{"formula": "CNY₄", "sg": "Imma", "case": "(110) surface plane", "xc": "DFT-r2SCAN", "workfunction [eV]": 2.64}